DFT results

Ti6Al3CN2 (C2/m), on the lattice of Hf6Al3CN2 / HSE12s / near-Fermi-level density of states (DOS, window half-width ≈ 0.4 eV): 0.508 states/eV per atom
W2SeS2Te (Cm), -1% strain applied along the [001] axis / HSE / computed minimum direct band gap: 1.097 eV